(101) surface of α-cristobalite SiO2 with 4.9 Q³ silanols/nm², band of the antisymmetric Si-O stretch of O bonded to two Si (one mode per cell) at the reacting site before the step O-SiMe3* + WF6 → O-WF5* + SiMe3F (earlier: SiMe3(NMe2) binds at O-H and loses NMe2 as HNMe2), 1.6 nm² cell
functional: GGA-PBEsol
remark: not checked against measurements
I_IR per cell (E ⊥ surface): 380 km/mol

Si(100)-(2×1), with one OH and one H on each dimer, and every OH on the same side of the row, band of the Si-O stretch of O bonded to Mo and Si (mixed with the antisymmetric Mo-O stretch of O bonded to Mo and Si; the lower in wavenumber of 2 such; one mode per cell) at the reacting site after the step O-H* + O-MoO2Cl* → (O)2MoO2* + HCl (earlier: MoO2Cl2 binds at O-H and loses Cl as HCl), 1.2 nm² cell
functional: rev-vdW-DF2
remark: not checked against measurements; the product may have lower forms
I_IR per cell (E ⊥ surface): 0.0 km/mol

pristine Ru(0001), band of the bend of CH bonded to two C, Pt and Ru (mixed with the C-C stretch of CH bonded to two C, Pt and Ru; C-C stretch of CH2 bonded to C and Ru; the 4th highest in wavenumber of 8 such; one mode per cell) at the reacting site after the step Pt(MeCp)Me3 → C9H15Pt* + H* (Pt(MeCp)Me3 dissociates at a C-H bond of the ring's methyl), 1.0 nm² cell
functional: GGA-PBEsol
remark: not checked against measurements; the product may have lower forms
I_IR per cell (E ⊥ surface): 0.1 km/mol

hydroxylated α-Al2O3(0001) surface with 15.3 bridging OH groups per nm², band of the Si-N stretch of N bonded to two C and Si (one mode per cell) at the reacting site before the step O-H* + O-SiMe2(NMe2)* → (O)2SiMe2* + HNMe2 (earlier: SiMe2(NMe2)2 binds at O-H and loses NMe2 as HNMe2), 1.4 nm² cell
functional: rev-vdW-DF2
remark: not checked against measurements; less sure, as it couples to atoms that were held
I_IR per cell (E ⊥ surface): 0.1 km/mol

aminated monoclinic HfO2(001), with 3.8 bridging NH2 and 3.8 bridging OH per nm², band of the Hf-N stretch of NH bonded to three Hf (mixed with the antisymmetric Hf-O stretch of O bonded to three Hf; skeletal bend at Hf bonded to N and five O; the lower in wavenumber of 2 such; one mode per cell) at the reacting site after the step N-H* + HfCl4 → N-HfCl3* + HCl, 1.1 nm² cell
functional: GGA-PBEsol
remark: not checked against measurements; the product may have lower forms; less sure, as it couples to atoms that were held
I_IR per cell (E ⊥ surface): 12 km/mol

amorphous InGaZnO4 with 6.9 OH/nm², band of the symmetric C-H stretch of CH3 bonded to Al (2 modes per cell) at the reacting site after the step O-H* + AlMe3 → O-AlMe2* + CH4, 1.2 nm² cell
functional: r2SCAN+rVV10
remark: not checked against measurements; one small patch, and a learned potential made the glass; the product may have lower forms
I_IR per cell (E ⊥ surface): 5.5 km/mol

(0001) face of beta-Si3N4 carrying 6.0 NH2 sites and 6.0 NH sites per nm², band of the N-H stretch of weakly hydrogen-bonded NH bonded to Ru and Si (one mode per cell) at the reacting site after the step N-H* + RuCp2 → N-Ru(C5H5)* + CpH, 1.5 nm² cell
functional: HSE06-D3(BJ)
remark: not checked against measurements; the product may have lower forms
I_IR per cell (E ⊥ surface): 2.5 km/mol

pristine Ir(111), band of the rock of CH2 bonded to C and Zn (mixed with the rock of CH3 bonded to C; one mode per cell) at the reacting site before the step ZnEt* → Zn* + Et* (earlier: ZnEt2 dissociates at its bond to Et), 1.0 nm² cell
functional: rev-vdW-DF2
remark: not checked against measurements
I_IR per cell (E ⊥ surface): 0.2 km/mol

bare Cu(111), band of the antisymmetric deformation of CH3 bonded to N (the lower in wavenumber of 2 such; one mode per cell) at the reacting site after the step SiMe3(NMe2) → SiMe3* + NMe2*, 0.9 nm² cell
functional: GGA-PBEsol
remark: not checked against measurements; the product may have lower forms
I_IR per cell (E ⊥ surface): 0.0 km/mol

hydrogen-terminated germanium (100)-(2×1) with one hydrogen atom at each end of every dimer, band of the symmetric N-C stretch of CH3 bonded to N (3 modes per cell) at the reacting site after the step Ge-H* + Hf(NMe2)4 → Ge-Hf(NMe2)3* + HNMe2, 1.3 nm² cell
functional: GGA-PBEsol
remark: not checked against measurements; the product may have lower forms
I_IR per cell (E ⊥ surface): 16 km/mol

TiN(100) (bare), band of the Ti-N stretch of N bonded to Mo and five Ti (one mode per cell) at the reacting site after the step MoO2Cl2 → MoO2Cl* + Cl*, 1.2 nm² cell
functional: r2SCAN+rVV10
remark: not checked against measurements; the product may have lower forms
I_IR per cell (E ⊥ surface): 0.0 km/mol

hydroxylated h-La2O3(0001) (10.0 OH nm⁻²), band of the Mo-O stretch of OH bonded to two La and Mo (one mode per cell) at the reacting site after the step O-H* + MoO2Cl2 → O-MoO2Cl* + HCl, 1.2 nm² cell
functional: GGA-PBEsol
remark: not checked against measurements; one of several forms of this termination; the product may have lower forms; rough, from few k-points
IR intensity per cell summed over both in-plane directions: 92 km/mol

(001)-oriented Si0.5Ge0.5 (2×1 surface, H-capped apart from the active site), band of the symmetric Ge-H stretch of GeH3 bonded to Si (2 modes per cell) at the reacting site after the step Ge2H6(g) → GeH3* + GeH3* (at the two atoms of one dimer (bare Si and bare Si)), 2.5 nm² cell
functional: rev-vdW-DF2
remark: not checked against measurements; the product may have lower forms
I_IR per cell (E ⊥ surface): 55 km/mol

AlN(10-10) passivated with one OH group on every outermost Al and one H atom on every outermost N, band of the torsion of OH bonded to Al (6 modes per cell), 0.9 nm² cell
functional: GGA-PBEsol
remark: not checked against measurements; less sure, as it couples to atoms that were held
I_IR per cell (E ⊥ surface): 0.1 km/mol